When BaLaTe₂ (space group R-3m, #166) ((0001) biaxial strain, ε = +1%) is calculated with r2SCAN+D3(BJ), the volume per atom is 38 A^3/atom.
We ran r2SCAN meta-GGA on La₂Ag₂SiSn (space group P3m1, #156) and found that its volume per atom is 25 A^3/atom.